With LAK, we obtain for NaSbS2 in #12 a strong-absorption onset (α = 10 μm⁻¹) of 2.249 eV, a R(589 nm) of 33.76 %, a refractive index at 589 nm of 3.757, a k (589 nm) of 0.236, a refractive index at 193 nm of 1.136 and a k (193 nm) of 2.347.